HSE06 hybrid DFT gives TaFeAs (F-43m) a calculated minimum direct band gap of 2.56 eV, a calculated SOC-corrected band gap of 1.68 eV and a calculated direct gap E_g,dir with spin-orbit coupling included of 2.53 eV.

HSE06 hybrid DFT gives BiCo(PO4)2 (P-3m1) a calculated minimum direct band gap of 2.33 eV and a calculated SOC-corrected band gap of 2.21 eV.

HSE06 hybrid DFT gives SrCrIrO6 (P312) a calculated minimum direct band gap of 1.74 eV.

When Ce6Si4S17 (P-1) is measured, the band gap is 2.56 eV (triclinic). HSE06 hybrid DFT gives Ce6Si4S17 (P-1) a calculated minimum direct band gap of 3.61 eV.

r2SCAN meta-GGA gives CaAgCuF6 (P-31c) a calculated minimum direct band gap of 0.49 eV.

HSE06 hybrid DFT gives KLiCu2Se2 (P-3m1) a calculated minimum direct band gap of 1.49 eV and a calculated SOC-corrected band gap of 1.47 eV.

r2SCAN meta-GGA predicts that SrCdZnO3 (P21/m) has a calculated minimum direct band gap of 1.72 eV.

HSE06 hybrid DFT predicts that Ag3Bi3TiS8 (R-3m) has a calculated minimum direct band gap of 1.28 eV, a calculated SOC-corrected band gap of 0.87 eV and a calculated direct gap E_g,dir with spin-orbit coupling included of 1.05 eV.

HSE06 hybrid DFT predicts that Eu2FeH6 (Fm-3m) has a calculated minimum direct band gap of 2.19 eV.

HSE06 hybrid DFT gives MgAsS2Br (C2/m) a calculated minimum direct band gap of 2.14 eV and a calculated SOC-corrected band gap of 2.12 eV.

HSE06 hybrid DFT gives Cs3Cr2Cl7 (I4/mmm) a calculated minimum direct band gap of 1.20 eV.

HSE06 hybrid DFT predicts that SrC4O4·3H2O (P-1) has a calculated minimum direct band gap of 3.93 eV and a calculated SOC-corrected band gap of 3.87 eV.

HSE06 hybrid DFT predicts that SrBi4S7 (Cm) has a calculated minimum direct band gap of 1.81 eV, a calculated SOC-corrected band gap of 1.03 eV and a calculated direct gap E_g,dir with spin-orbit coupling included of 1.23 eV.

HSE06 hybrid DFT predicts that K2TiW3O12 (R-3m) has a calculated minimum direct band gap of 3.96 eV, a calculated SOC-corrected band gap of 3.73 eV and a calculated direct gap E_g,dir with spin-orbit coupling included of 3.82 eV.

HSE06 hybrid DFT predicts that Rb2PaNp2Se6 (C2/m) has a calculated minimum direct band gap of 1.97 eV.

HSE06 hybrid DFT predicts that Cu2HgGeTe2Se2 (Fmm2) has a calculated minimum direct band gap of 0.34 eV, a calculated SOC-corrected band gap of 0.12 eV and a calculated direct gap E_g,dir with spin-orbit coupling included of 0.21 eV.

HSE06 hybrid DFT predicts that TlInUCl6 (P-31c) has a calculated minimum direct band gap of 2.74 eV.

GW (G0W0@r²SCAN) gives BiMoO4F (C2/m) a calculated minimum direct band gap of 5.66 eV, a Z(VBM) of 0.77, a CBM quasiparticle weight Z of 0.79, a calculated SOC-corrected band gap of 5.30 eV and a calculated direct gap E_g,dir with spin-orbit coupling included of 5.42 eV.

r²SCAN+rVV10 gives Cs2Na12Te7 (P-6) a calculated minimum direct band gap of 2.50 eV and a calculated SOC-corrected band gap of 2.33 eV.

HSE06 hybrid DFT gives Tl2PtTe3O12 (R-3m) a calculated minimum direct band gap of 3.10 eV, a calculated SOC-corrected band gap of 3.03 eV and a calculated direct gap E_g,dir with spin-orbit coupling included of 3.05 eV.

r2SCAN meta-GGA gives Ir3Si7 (Im-3m) a calculated minimum direct band gap of 0.73 eV and a calculated SOC-corrected band gap of 0.48 eV.

HSE06 hybrid DFT predicts that Sm3ONSe2 (C2/m) (remark: 4f levels left out) has a calculated minimum direct band gap of 2.85 eV.

HSE06 hybrid DFT gives RbAgPtBr6 (P312) a calculated minimum direct band gap of 2.18 eV, a calculated SOC-corrected band gap of 2.10 eV and a calculated direct gap E_g,dir with spin-orbit coupling included of 2.18 eV.

HSE06 hybrid DFT predicts that BaPdV2O8 (P-3) has a calculated minimum direct band gap of 3.45 eV and a calculated SOC-corrected band gap of 3.33 eV.

HSE06 hybrid DFT predicts that LiCeCuCl6 (P-1) has a calculated minimum direct band gap of 1.41 eV.

HSE06 hybrid DFT gives C8H12Ag2FeN4O2S2 (P21/c) a calculated minimum direct band gap of 3.21 eV and a calculated SOC-corrected band gap of 3.14 eV.

HSE06 hybrid DFT gives Na2TlHgF8 (P-1) a calculated minimum direct band gap of 2.27 eV and a calculated SOC-corrected band gap of 2.21 eV.

HSE06 hybrid DFT gives Tl2UO2S2 (C2/m) a calculated minimum direct band gap of 2.16 eV, a calculated SOC-corrected band gap of 1.54 eV and a calculated direct gap E_g,dir with spin-orbit coupling included of 2.01 eV.

HSE06 hybrid DFT predicts that Cs2KVBr6 (Fm-3m) has a calculated minimum direct band gap of 2.84 eV.

HSE06 hybrid DFT predicts that BaSbO(BO3) (Pnma) has a calculated minimum direct band gap of 4.99 eV, a calculated SOC-corrected band gap of 4.82 eV and a calculated direct gap E_g,dir with spin-orbit coupling included of 4.97 eV.

HSE06 hybrid DFT predicts that SrAg6F8 (R-3) has a calculated minimum direct band gap of 2.55 eV and a calculated SOC-corrected band gap of 2.40 eV.

Experiment gives Ga2O3 (β, C2/m) a smallest direct gap of 4.9 eV (ARPES). Experiment gives Ga2O3 (β, monoclinic) a band gap of 4.8 eV (approximate). HSE06 hybrid DFT gives gallium sesquioxide (R3m) a calculated minimum direct band gap of 3.78 eV and a calculated SOC-corrected band gap of 3.78 eV.